Formula & System & Functional & Remark & Result \\
\hline
loss of I⁺ from gas-phase WI$_2$⁺ leaving neutral WI & - & ωB97M-V//ωB97X-D3(BJ) & not checked against measurements; includes a large, rough spin-orbit shift & dissociation energy at 0 K 5.60 eV \\
amorphous hydrogenated silicon carbide (a-SiC:H) containing 42 at.% hydrogen (Si$_{40}$C$_{44}$H$_{60}$ model) & reaction Si-CH3 + HF → Si-F + CH4 of one molecule with one Si-CH3 bond, at one 1.89 Å bond picked for a low product, with the attacked Si bonded to 4 C, and the leaving C to 3 H and 1 Si at angles of 104°, 109° and 122° to the bond & r²SCAN+rVV10 & barely checked against measurements; the glass is a bond-switching model; probably about 0.2 eV too low, to judge by coupled cluster on molecules & transition-state energy (relative to the free gas and the empty glass) 1.42 eV; activation barrier (from the molecule's lowest state beside the bond) 1.87 eV \\
Al(CH3)2Cp adsorbed on Al/Rh-terminated RhAl(110) & - & optB88-vdW//rev-vdW-DF2 & the same calculation in rev-vdW-DF2 missed its lab check on binding energies & harmonic free energy of adsorption at 10 Pa (200 °C) -0.58 eV; harmonic free energy of adsorption at 10 Pa (300 °C) -0.24 eV; harmonic free energy of adsorption at 10 Pa (400 °C) 0.08 eV \\
gas-phase reaction AlMe2(NiPr2) → AlHMe2 + iPrN=CMe2 & - & PBE0-D3(BJ) & - & magnitude of the transition state's imaginary frequency 488 cm-1; C-H distance in the transition state (breaking bond) 1.810 Å; Al-N distance in the transition state (breaking bond) 1.987 Å; Al-H distance in the transition state (forming bond) 1.686 Å \\